DFT results

Within PBEsol on HSE06 geometries, the W(Hf)–Si(Hf) center in monoclinic HfO₂ (charge +1, spin 1/2, about C1 symmetry, nucleus: O with 1 W at 2.00 Å and 2 Hf at 2.07 to 2.15 Å, 2.0 Å from the atom with the most spin) is found to have an isotropic ¹⁷O hyperfine coupling a of 2.14 MHz, an axial ¹⁷O hyperfine coupling b (A∥ = a + 2b) of -4.98 MHz, a quadrupole coupling eQVzz/h of ¹⁷O of -2.72 MHz and a net spin on the atom (in its Voronoi cell) of 0.045 electrons.
Within PBEsol, the band of the Si-O stretch of OH bonded to Si (mixed with the motion of the slab's own bonds; 3 modes per cell) at the reacting site after the step Al-O-H* + HfCl4 → Al-O-HfCl3* + HCl (earlier: AlMe3 monomer binds at O-H and loses Me as CH4, then H2O replaces the grafted group's Me with OH, releasing CH4 (twice)) on hydroxylated (101) face of α-cristobalite SiO₂ with 4.9 OH nm⁻² present as single silanols (1.6 nm² supercell) (remark: the product may have lower forms) is found to have a mean length of the stretching bonds of 1.632 Å.